Computed values

* cluster of 6 Pd atoms on Si(111) with each top Si atom bonded to one CH3: r2SCAN+rVV10 (remark: this method missed its lab check; reactions weren't searched for, so a lower one may exist) energy of the configuration with broken surface bonds relative to the lowest-energy intact one -8.33 eV
* a 3-atom Nb cluster on α-cristobalite SiO2(101) with 4.9 single silanols per nm²: r2SCAN+rVV10 (remark: this method missed its lab check; reactions weren't searched for, so a lower one may exist) energy of the configuration with broken surface bonds relative to the lowest-energy intact one -4.22 eV